Computed values

formula  space group  system  theory  remark  result
the gas-phase oxidative addition Ru(tmm)(CO)2 + HI → RuH(tmm)I(CO)2  -  tmm: trimethylenemethane  PBE0-D3(BJ)//ωB97X-D3(BJ)  the same calculation in ωB97M-V missed its lab check on activation energies; the saddle lies below the product  enthalpy of the singlet transition state relative to the separated reactants at 298 K -57.6 kJ mol⁻¹
rhodium aluminide  #221  free-standing (110) slab, 0.63 nm thick,, thickness: 3 atomic layers, adsorbate: O (ordered, top side only), coverage: 8 atoms/nm²  PBEsol on rescaled r2SCAN geometries  this method missed its lab check on elements' work functions  work function Φ averaged over both faces 5.39 eV
CH₄* → CH₃* + H* on Ni(111)  -  -  rev-vdW-DF2  this method missed its lab check  activation energy (E_a) relative to the adsorbed reactant state 0.78 eV; E_TS − E(gas-phase reactant) 0.65 eV
lone iridium adatom at a B step on Ir(111) whose edge has ruthenium in every second site  -  -  transition-state theory on PBEsol  the same calculation in r2SCAN+rVV10 missed its lab check on barriers; the added element's arrangement is assumed  periphery-diffusion hopping rate per path along the foot of the step at 25 °C 8.4e-05 s⁻¹; periphery-diffusion hopping rate per path along the foot of the step at 100 °C 0.14 s⁻¹; periphery-diffusion hopping rate per path along the foot of the step at 250 °C 710 s⁻¹; periphery-diffusion hopping rate per path along the foot of the step at 400 °C 79000 s⁻¹
interstitial Mg atom in low-density a-SiO₂  -  net charge 0, mean of per-cell minimum-energy sites  HSE06 on r2SCAN geometries  not checked against measurements; the glass is a bond-switching model  dissolution energy with respect to a free Mg atom -1.00 eV
F-43m GaAs host with tin incorporated at 3.12% of the gallium lattice positions (6.9×10²⁰ cm⁻³)  -  non-SOC calculation, ordered array of neutral impurities, host at its undoped r2SCAN lattice constants  LAK on r2SCAN geometries  not checked against measurements; the sampled k-points may miss some valleys  E_F − E_C (undoped host with the same number of electrons in jellium) 0.592 eV
amorphous Ga-Zn-O with Ga:Zn = 5:1  -  O atom (of a hydroxyl; neighbours Ga at 1.88 Å (which has 4 O), Ga at 2.00 Å (5 O); H at 0.975 Å; 0.97 Å from the defect) at interstitial H (charge -1; as a hydroxyl; nearest metals Ga at 2.4 Å, Ga at 2.6 Å, Ga at 2.6 Å, Ga at 2.8 Å and Zn at 2.8 Å)  HSE06 on r2SCAN geometries  such values missed their lab check; a learned potential made the glass; it may ionize in a larger cell; metals trap two of the electrons, and in HSE06 such forms are almost never as stable as charge +1; includes a lasting rearrangement of the glass  C_Q(¹⁷O) 7.19 MHz; electric-field-gradient (EFG) asymmetry η 0.62
isolated system of one neutral oxygen atom and one neutral calcium atom  -  lowest-energy state found, μ > 0 for Ca(δ+) polarity  scalar-relativistic r2SCAN  -  dipole moment function μ(R) at R = 0.35 Å 1.26 D; dipole moment function μ(R) at R = 0.4 Å -0.51 D; dipole moment function μ(R) at R = 0.45 Å -1.80 D; dipole moment function μ(R) at R = 0.5 Å 0.56 D; dipole moment function μ(R) at R = 0.6 Å -0.20 D; dipole moment function μ(R) at R = 0.7 Å -0.19 D
ZnInGaO4  R3m  Al on Ga's site, with the pure elements as reservoirs  r2SCAN with HSE06 band edges  not checked against measurements  formation energy for E_F in the middle of the band gap -2.89 eV; favoured charge state with the Fermi energy at the middle of the band gap 0.00 e
gaseous MnBr  -  name: manganese monobromide  B2GP-PLYP-D3(BJ)//ωB97X-D3(BJ)  the quintet is spin-contaminated, so the true gap may differ much  septet → quintet electronic energy change ΔE_el 0.52 eV
cyclo[C(CH₂CH₃)(SiH)CHCHCHCH](ads) → cyclo[C(CH₂CH₃)(Si)CHCHCHCH](ads) + H(ads) on the mixed Ru/Si-terminated (110) surface of CsCl-structured RuSi  -  -  RPBE//rev-vdW-DF2  not checked against measurements  surface reaction energy ΔE, each adsorbate in its own cell 0.37 eV
bare GaN(10-10) surface  -  reaction Sc (adatom) + Ga (top layer) → Sc (top layer) + Ga (adatom) (incorporation of an adatom), periodic surface cell, 1.32 nm²  r2SCAN+rVV10  not checked against measurements  ΔE_inc (negative if favourable) -1.64 eV
wurtzite CdSe  P63mc  C on Se's site  r2SCAN+rVV10 with HSE06 band edges  a charge may not be stable  max. stable charge state q 3 e; minimum stable charge q_min -2 e
step in which adsorbed CH₃C(CH₂)CH₂ and adsorbed O react to give adsorbed CH₃C(CH)CH₂ and adsorbed OH on W(110)  -  -  r2SCAN+rVV10//rev-vdW-DF2  not checked against measurements  surface reaction energy ΔE, each adsorbate in its own cell 0.84 eV
clean (111) surface of copper  -  MoO2Cl2 adsorbed on a full inhibitor layer of 3-hexyne (bound by hexyne → C6H9* + ½ H2; 2.7 per nm²), less one molecule per cell,, simulation cell cross-section 1.48 nm²  transition-state theory on rev-vdW-DF2//r2SCAN+rVV10  not checked against measurements; with estimated vibrations  Arrhenius E_a for molecular desorption at 400 °C 1.11 eV; common logarithm of k_des in s⁻¹ for the molecularly adsorbed species leaving intact at 250 °C 6.7; common logarithm of k_des in s⁻¹ for the molecularly adsorbed species leaving intact at 400 °C 9.1; common logarithm of k_des in s⁻¹ for the molecularly adsorbed species leaving intact at 550 °C 10.6
Sc2Ni  Fd-3m  r2SCAN structure  LAK  -  Sharvin conductance per unit area through the (001) plane 0.247 ×10¹⁵ S/m²; Sharvin conductance per unit area through the (110) plane 0.258 ×10¹⁵ S/m²; Sharvin conductance per unit area through the (111) plane 0.257 ×10¹⁵ S/m²
niobium disilicide  #180  suspended 0.65 nm diameter [0001]-oriented nanowire, 15 atoms per unit cell, composition Nb₅Si₁₀, T = 300 K, transport along the wire axis  PBEsol + non-self-consistent spin-orbit coupling on rescaled r2SCAN geometries  not checked against measurements; partly reconstructed from the ideal cut  ballistic conductance G_b 2.59 G₀; ballistic conductance per unit cross-sectional area 0.607 ×10¹⁵ S/m²; ballistic conductance per area normalized to the bulk value 1.73; (σ/τ)/(σ/τ)_bulk at equal constant τ 1.30
clean Si(001)-2×1  -  reaction AsH3(g) → AsH2* + H* (dissociative adsorption; AsH2 goes to the Si atom and H to the Sb atom) at the two atoms of one dimer (bare Si and bare Sb), 2.36 nm² cell  RPBE//r2SCAN+rVV10  r2SCAN+rVV10 missed its lab check on barriers; a barrierless path may exist; a lower path may exist  ΔE‡ measured from the infinitely separated reactants 0.75 eV; barrier for the reverse reaction 0.95 eV
bulk Si (Fd-3m) containing As_Si defects at a site fraction of 0.781% (3.9×10²⁰ cm⁻³)  -  non-SOC calculation, ordered array of neutral impurities, host at its undoped r2SCAN lattice constants  r2SCAN meta-GGA  not checked against measurements  E_F − E_C (undoped host with the same number of electrons in jellium) 0.163 eV
low-density amorphous SiO₂  -  one CH4 molecule, at the migration bottleneck of one glass model, inside a ring with 10 Si and 10 O members, centred 2.07 Å from the nearest atom before gas insertion, tightest contact 2.31 Å from guest H to host O  PBE0-D3(BJ) on r2SCAN+rVV10 geometries  not checked against measurements; the glass is a bond-switching model  permeation activation energy E_P (maximum along the most favorable pathway through the glass, measured from the free gas) 0.87 eV; energy barrier for diffusion along the easiest path through the glass (highest point minus lowest-energy site) 1.17 eV
stepped Si(001)-(2×1) with nonrebonded SB steps, H-terminated except at the reaction site  -  reaction SiH2Cl2(g) → SiH2Cl* + Cl* (dissociative adsorption) at two neighbouring atoms of a step's edge (bare Si and bare Si), periodic surface cell, 4.73 nm²  r2SCAN+rVV10  this method missed its lab check on barriers; a spin crossing wasn't calculated  barrier height referenced to the adsorbed state 0.29 eV; ΔE‡ measured from the infinitely separated reactants -0.06 eV; barrier for the reverse reaction 2.23 eV; ΔE‡_overall, largest rise from any state to a subsequent one 0.29 eV
aqueous [MoO2(C2H3O2)(OH)(H2O)2]  -  octahedral, singlet, ligand bound by 1 carboxyl O; ligand, in any protonation state: acetate  B3LYP-D4/C-PCM with 12 explicit outer waters  -  d_av(Mo–O_carboxyl) 2.055 Å; Mo–oxo bond length (avg.) 1.718 Å; Mo–O(H) bond length (avg.) 1.865 Å; average molybdenum–water bond length 2.265 Å; no. of H-bonds donated to outer H₂O 4; total number of HBs accepted from the outer solvating waters 4
gas-phase reaction SnCl3(OiPr) → SnCl2(OiPr) + Cl  -  -  PBE0-D3(BJ)  -  Sn-Cl bond distance to the departing ligand in the reactant complex 2.304 Å; total Mayer-Wiberg bond order to the leaving ligand 0.82; relaxed force constant of the dissociating bond 236 N/m; q_Bader(leaving ligand) in the reactant -0.54 e; electronic dissociation energy to frozen fragments 363 kJ mol⁻¹
an O vacancy in amorphous In-Ga-Zn oxide (In:Ga:Zn = 1:3:2)  -  168-atom sample no. 1  HISS  a learned potential made the glass; not checked against measurements; corrected for the glass's own relaxation  E_m (long-range, from the deepest site), q = +2 1.90 eV